## bare Al(111) surface, ordered monolayer of the phosphonic acid C6H2F5O3P (R-PO(OH)2 → RPO3H* + ½ H2, R = pentafluorophenyl)
r²SCAN+rVV10 on rev-vdW-DF2 geometries results
remark: not checked against measurements; a thicker slab binds a little more weakly; a small difference, which magnifies errors
ΔE$_{rxn}$ per additional molecule for a coverage change from 2.90 to 3.63 nm⁻² (exothermic if negative): -3.6 eV
ΔE$_{rxn}$ per additional molecule for a coverage change from 3.63 to 4.15 nm⁻² (exothermic if negative): -3.1 eV

## C$_{2}$H$_{4}$ on GaN(0001) with 75% of top Ga sites capped by OH and 25% by H$_{2}$O, molecularly adsorbed at 0.95 per nm²
RPBE-D3//r²SCAN+rVV10 results
remark: not checked against measurements; the slab has an unscreened polarization field; the surface is metastable, as it has a lower form
adsorption energy, defined as E(adsorbate/surface) − E(surface) − E(free adsorbate): -0.28 eV

## the gas-phase dissociative electron attachment e⁻ + WCl5(NEt2) → WCl5 + NEt2⁻
ωB97M-V//ωB97X-D3(BJ) results
remark: not checked against measurements
thermochemical threshold E$_{th}$(0 K): 1.25 eV

## amorphous indium gallium zinc oxide with an atomic ratio of In:Ga:Zn = 2:1:2, O atom (bonded to 1 In and 2 Zn at 1.89 to 2.05 Å), quenched structure 5, no defects
LAK on r²SCAN geometries results
remark: such values missed their lab check; a learned potential made the glass
¹⁷O quadrupolar coupling constant C_Q: 5.56 MHz

## Ge, Si-As pair (Si$_{Ge}$–As$_{Ge}$), at the measured lattice, charge +1, C3v symmetry, local vibrational mode: the 2nd highest of 2, mainly a stretch of As-Si
RPBE results
harmonic wavenumber for a supercell of 64 lattice sites with single-k-point sampling: 354 1/cm

## formation of Al(OH)₂(NH₂)(H₂O) and AlCl₂(OH)(H₂O) from H₂O and Al(OH)₂(NHAlCl₂(H₂O))(H₂O) in aqueous solution, undissociated solutes at 1 mol L⁻¹ in pure water, no explicit solvent molecules
DLPNO-CCSD(T)/CBS//B3LYP-D4 plus ωB97M-V/SMD solvation results
remark: checked against only a few measurements
Gibbs free energy change for the reaction at 25 °C: -30.3 kJ mol⁻¹

## hydroxylated β-Ga2O3(010), with 5.8 terminal OH and 5.8 bridging OH per nm², reaction O-H* + In(NMe2)3 → O-In(NMe2)2* + HNMe2 (first ligand exchange), 1.37 nm² cell
rev-vdW-DF2//r²SCAN+rVV10 results
remark: r2SCAN+rVV10 missed its lab check on barriers; a barrierless path may exist; a more strongly bound state lies off this path; the path ends above the lowest product, and the step's own rise may be far lower
overall activation energy, largest rise from any state to a later one, with desorption included: 0.40 eV

## one H guest atom on free-standing monolayer 1H-MoS$_{2}$ in which one S of the top face is swapped for O
r²SCAN+rVV10 results
remark: the atom probably desorbs more easily than it passes
zero-point correction to the barrier to pass through the sheet from where it lands (from above): -0.15 eV

## ZrC (Fm$\bar{3}$m), vacancy-assisted Ni migration, on the C sublattice, in a pair with one C vacancy
HSE06 on r²SCAN geometries results
remark: not checked against measurements; a hybrid on so coarse a k-mesh is unreliable in a metal; activation energies built on it missed their lab check
barrier to long-range 3D migration: 2.63 eV

## amorphous gallium-zinc oxide (1:1 Ga:Zn), O atom (bonded to 2 Ga and 1 Zn; to 2 Ga and 2 Zn without the defect; 3.78 Å from the defect) at an O vacancy (charge +2; the missing O was bonded to 2 Ga and 1 Zn; nearest metals Ga at 1.6 Å, Ga at 2.0 Å, Zn at 2.0 Å, Zn at 3.0 Å and Zn at 3.4 Å)
LAK on r²SCAN geometries results
remark: such values missed their lab check; a learned potential made the glass; includes a lasting rearrangement of the glass
¹⁷O quadrupolar coupling constant C_Q: 4.42 MHz

## TiB$_{2}$ (P6/mmm), vacancy-assisted Nb migration, Ti sublattice, paired with V_Ti, rich limits at the elemental references or the onset of spontaneous vacancy formation, other compounds not considered
optB86b-vdW on r²SCAN geometries results
remark: the same calculation in r2SCAN missed its lab check; may not be converged with the cell's size; diffusion in real samples may be far faster
diffusion activation energy at the equilibrium vacancy concentration under Ti-rich conditions: 12.22 eV
diffusion activation energy at the equilibrium vacancy concentration under B-rich conditions: 8.93 eV

## Si(100)-(2×1), with one OH and one H on each dimer, and every OH on the same side of the row, N atom (in a molecule with no bond to the surface; bonded to H and 2 C; accepting an H bond from O, donating an H bond to O) of intact adsorbed HNMe2, coverage 0.85 per nm²
HSE06 ΔSCF on r²SCAN+rVV10 geometries results
remark: not checked against measurements; the surface is metastable, as it has a lower form
ΔE$_{B}$(N 1s) vs. gas-phase HNMe2 N bonded to H and 2 C: -0.63 eV

## adsorbed Al(CH$_{3}$)$_{3}$ on Mo(110) (cyclopentadienyl precoverage 2.3 nm⁻²), 1.75 nm² of surface per periodic cell
rev-vdW-DF2 results
remark: this method missed its lab check on clean surfaces; an adsorbed state may be short-lived; it may split as it lands; the clean surface's cell may differ in width
ΔΔE_ads vs. clean surface (positive = weaker binding): 0.22 eV

## bare Rh(111), C atom (in C5H5Ru; bonded to H, 2 C and Ru; one of 5 alike) of reacted RuCp2 (split into C5H5Ru (on Rh) and C5H5 (on Rh)), coverage 1.01 per nm²
RPBE ΔSCF on r²SCAN+rVV10 geometries results
remark: its lab check passed, but had no case like this; other products may be lower
binding energy of the C 1s photoemission line (zero at the Fermi level, calibrated using one measured line): 284.49 eV

## RuO$_{4}$/Ti(0001), clean surface, molecularly adsorbed at 0.84 per nm²
r²SCAN+rVV10 results
remark: partly dissociated, with a bond stretched by over 18%; the slab's magnetism is unchecked; the slab's magnetism is probably much exaggerated; at best metastable, as a reacted form is lower in r2SCAN+rVV10
shortest bond from adsorbate O to surface Ti: 1.98 Å
largest change in Ru-O bond length on adsorption: 0.406 Å

## monoclinic HfO2 (P21/c), Y on Hf's site next to interstitial Cu, charge +2, atom: O with 1 Cu at 1.82 Å, 2 Hf at 2.18 to 2.19 Å and 1 Y at 2.33 Å, 1.8 Å from the defect
r²SCAN ΔSCF results
remark: such values missed their lab check
initial-state O 1s binding-energy shift with respect to the corresponding site in the pristine crystal: 1.63 eV